Computed values

Crystal & Symmetry & System & Functional & Result \\
\hline
chalcopyrite-type ZGP & - & pair: Ge Zn & PET-MAD scaled to r²SCAN, in a cluster expansion on structures that the potential relaxed and DFT didn't & DFT-scaled disordering temperature from a machine-learning potential's cluster expansion 1910 K; onset temperature of the fully disordered phase (DFT-scaled ML-potential cluster expansion) 2010 K; antisite concentration at 1000 K from a DFT-scaled cluster expansion of a machine-learned potential 0.0 %; E$_{ord}$ (MLIP-CE, scaled to DFT) 99 meV/atom \\
YPdSi & Pmmn & (010) surface & r²SCAN & surface energy σ 1.56 J m⁻² \\